Simulation summary

| Crystal | System | Functional | Remark | Result |
|---|---|---|---|---|
| amorphous SiO2 with 4.1 F atoms/nm² | surface Si atom (bonded to 3 O, and to O of the adsorbate; 3.3 Å below the adsorbate-free surface's top heavy atom) beside reacted acetone (inserted into a surface Si-O bond), at a coverage of 0.69/nm² | HSE06 ΔSCF on r2SCAN+rVV10 geometries | its lab check passed, but had no case like this; one small patch, and a learned potential made the glass; the surface is metastable, as it has a lower form; other products may be lower | core-level Si 2p3/2 binding energy (from the vacuum level of the adsorbate-free surface, calibrated to one measured line) 109.19 eV; core-level Si 2p3/2 binding-energy shift (relative to the substrate's own line) -0.38 eV |
| NiSi(010) (clean surface, Pnma indexing, b = shortest axis) | surface Si atom (bonded to 4 Ni, and to In of the adsorbate; level with the adsorbate-free surface's top heavy atom; one of 2 alike) beside reacted InMe3 (split into CH3In (on Ni and Si) and 2 × CH3 (on Si)), at a coverage of 0.89/nm² | PBEsol ΔSCF on r2SCAN+rVV10 geometries | its lab check passed, but had no case like this; the thin slab distorts; the surface is metastable, as it has a lower form; other products may be lower | core-level Si 2p3/2 binding energy (from the Fermi level, calibrated to one measured line) 99.38 eV; core-level Si 2p3/2 binding-energy shift (relative to the substrate's own line) -0.39 eV |
| Si(100)-(2×1), with one OH and one H on each dimer, and every OH on the same side of the row | surface Si atom (bonded to O and 2 Si, and to O of the adsorbate; 1.4 Å below the adsorbate-free surface's top heavy atom) beside reacted acetic acid (inserted into a surface Si-Si bond), coverage 0.85 per nm² | HSE06 ΔSCF on r2SCAN+rVV10 geometries | other products may be lower | core-level Si 2p3/2 binding energy (from the vacuum level of the adsorbate-free surface, calibrated to one measured line) 105.35 eV; core-level Si 2p3/2 binding-energy shift (relative to the substrate's own line) 1.67 eV |
| pristine CoSi2(111) terminated by a complete Si–Co–Si triple layer | surface Si atom (bonded to 3 Co and 3 Si, and to Cl of the adsorbate; level with the adsorbate-free surface's top heavy atom) beside reacted SiH2Cl2 (split into ClH2Si (on Co and Si) and Cl (on Co and Si)), at a coverage of 0.91/nm² | RPBE ΔSCF on r2SCAN+rVV10 geometries | its lab check passed, but had no case like this; other products may be lower | core-level Si 2p3/2 binding energy (from the Fermi level, calibrated to one measured line) 99.69 eV; core-level Si 2p3/2 binding-energy shift (relative to the substrate's own line) 0.19 eV |